Simulation summary

[PET-OMat-S (machine-learned potential)] C, two-dimensional structure, biaxially strained in plane by -3%: strain energy Es = 64.97 meV per atom, avg. in-plane σ2D (tension > 0) = -14.25 N/m
[r2SCAN+D3(BJ)+SOC] ordered W0.5Mo0.5S2 (P-3m1, no. 164), under biaxial strain of +1% in the (0001) plane: strain energy Es = 3.316 meV per atom, avg. in-plane stress (+ = tension) = 2.916 GPa
[PET-OMat-S (machine-learned potential)] TiNiCu (I4mm, no. 107), uniaxial [110] strain of +1%: strain energy Es = 0.938 meV per atom, uniaxial stress (tension positive) = 2.380 GPa
[GGA-PBEsol] α-Si3N4 (P31c), +1% biaxial strain in the (0001) plane: strain energy Es = 2.986 meV per atom, avg. in-plane stress (+ = tension) = 4.689 GPa
[PBEsol+D3(BJ)] In5GaAsP2Sb3 (Pm, no. 6), +1.8% [010]/[001] shear strain: strain energy Es = 0.614 meV per atom, shearing stress = 0.381 GPa
[LDA] ordered Ga1.5Al0.5O3 (Cm, no. 8), uniaxial ε_[001] = +2%, ε⊥ = 0: strain energy Es = 4.343 meV per atom, uniaxial stress (tension positive) = 6.875 GPa
[PET-OMat-S (machine-learned potential)] ordered In0.75Ga0.25Te0.875S0.125 (Amm2, no. 38), uniaxial [100] strain of -1%: strain energy Es = 0.454 meV per atom, uniaxial stress (tension positive) = -0.457 GPa
[PET-OMat-S (machine-learned potential)] β-Y2Si2O7 (C2/m), +3% uniaxial strain along [001], other dimensions held: strain energy Es = 6.836 meV per atom, uniaxial stress (tension positive) = 5.441 GPa
[PET-MAD-S 1.6 (machine-learned potential)] NbWMoSi6 (Fmm2, no. 42), under biaxial strain of +1.6% in the (001) plane: strain energy Es = 10.09 meV per atom, avg. in-plane stress (+ = tension) = 7.114 GPa
[GGA-PBEsol] Au3Ag2Sn (C2/m, no. 12), under biaxial strain of +2.4% in the (001) plane (remark: doubtful): strain energy Es = 12.72 meV per atom
[GGA-PBEsol] ordered Al0.625Ga0.375Te0.5Se0.5, two-dimensional structure, biaxially strained in plane by +1.6%: strain energy Es = 3.740 meV per atom, avg. in-plane σ2D (tension > 0) = 1.212 N/m
[MACE-MPA-0+D3(BJ) (machine-learned potential)] MgZn5O6 (Cm, no. 8), uniaxial [100] strain of -1.2%: strain energy Es = 0.617 meV per atom, uniaxial stress (tension positive) = -1.345 GPa
[MEAM (force field)] MnCoNi6 (P4/mmm, no. 123), +4.5% [100]/[001] shear strain: strain energy Es = 7.770 meV per atom, shearing stress = 4.986 GPa
[PET-OMat-S (machine-learned potential)] Ca3P2 (P-3m1), +2% uniaxial strain along [11-20] (remark: doubtful: it relaxed to a cell whose proportions differ from the given one's by over 8%): strain energy Es = 1.353 meV per atom, uniaxial stress (tension positive) = 0.838 GPa
[PBE+D3(BJ)] Hf2ZrSe6 (P-3m1, no. 164), under biaxial strain of -3% in the (0001) plane: strain energy Es = 19.06 meV per atom, avg. in-plane stress (+ = tension) = -4.162 GPa
[PET-MAD-S 1.6 (machine-learned potential)] rock-salt CaSe (Fm-3m, no. 225), uniaxial [111] strain of +1.2%: strain energy Es = 0.848 meV per atom, uniaxial stress (tension positive) = 0.878 GPa
[GGA-PBE] lithium niobite (LiNbO2), under biaxial strain of -1% in the (0001) plane: strain energy Es = 3.473 meV per atom, avg. in-plane stress (+ = tension) = -5.352 GPa
[PET-MAD-S 1.6 (machine-learned potential)] ordered Si0.5Ge0.5 (Ama2, no. 40), uniaxial [100] strain of -1.6%: strain energy Es = 2.183 meV per atom, uniaxial stress (tension positive) = -2.067 GPa
[GGA-PBE] Zn2SeTe (R3m), -2% biaxial strain in the (0001) plane: strain energy Es = 7.352 meV per atom, avg. in-plane stress (+ = tension) = -2.171 GPa
[PET-OMAD-S (machine-learned potential)] W2MoO9 (Cmmm, no. 65), uniaxial [010] strain of +2.4%: strain energy Es = 8.847 meV per atom, uniaxial stress (tension positive) = 7.855 GPa
[MACE-MPA-0 (machine-learned potential)] ZrO2 (Pca21), +1.6% uniaxial strain along [001]: strain energy Es = 2.984 meV per atom, uniaxial stress (tension positive) = 5.052 GPa
[GGA-PBEsol] MnTe (Cmcm), -1% uniaxial strain along [010]: strain energy Es = 0.605 meV per atom
[GGA-PBE] β-Ga2O3 (C2/m, no. 12), uniaxial [010] strain of +2%: strain energy Es = 3.075 meV per atom, uniaxial stress (tension positive) = 4.614 GPa
[PET-OMat-S (machine-learned potential)] ordered Ta0.5Nb0.5VN2 (Pm, no. 6), uniaxial ε_[100] = +1.5%, ε⊥ = 0: strain energy Es = 4.136 meV per atom, uniaxial stress (tension positive) = 8.877 GPa
[GGA-PBEsol] AuAg2CuIn12 (Pmm2, no. 25), +1.6% biaxial strain in (100), no Poisson relaxation (remark: doubtful): strain energy Es = 3.780 meV per atom
[rSCAN] zinc-blende InP (F-43m), +2.4% uniaxial strain along [001]: strain energy Es = 2.710 meV per atom, uniaxial stress (tension positive) = 1.555 GPa
[MACE-MPA-0 (machine-learned potential)] AgSeVO5 (Pbcm, no. 57), under biaxial strain of -0.75% in the (100) plane: strain energy Es = 0.601 meV per atom, avg. in-plane stress (+ = tension) = -0.903 GPa
[Stillinger-Weber (force field)] ordered ZnS0.5Se0.5 (P-4m2, no. 115), -2.4% biaxial strain in (001), no Poisson relaxation: strain energy Es = 14.81 meV per atom, avg. in-plane stress (+ = tension) = -4.997 GPa
[MEAM (force field)] FePd (P63/mmc), -2% biaxial strain in the (0001) plane: strain energy Es = 11.71 meV per atom, avg. in-plane stress (+ = tension) = -7.265 GPa
[PET-MAD-S 1.6 (machine-learned potential)] PbSbAsO6 (P312, no. 149), +2% biaxial strain in (0001), no Poisson relaxation: strain energy Es = 12.04 meV per atom, avg. in-plane stress (+ = tension) = 6.713 GPa
[LDA] K2CaC2O6 (R-3m), -3% biaxial strain in the (10-10) plane, other dimensions held: strain energy Es = 11.59 meV per atom, avg. in-plane stress (+ = tension) = -5.177 GPa
[MACE-MPA-0 (machine-learned potential)] ordered CoNiGe0.5Si1.5 (Pm, no. 6), uniaxial [001] strain of +2%: strain energy Es = 2.001 meV per atom, uniaxial stress (tension positive) = 2.584 GPa